Simulation summary

r2SCAN+rVV10 run on Ta17.5Ba10.5Al7O64.9 glass (remark: a learned potential made the glass; this method failed its lab check; its conductivities tend to be low) finished: Allen-Feldman thermal conductivity at 300 K = 0.536 W/mK, thermal diffusivity (300 K) = 0.265 mm²/s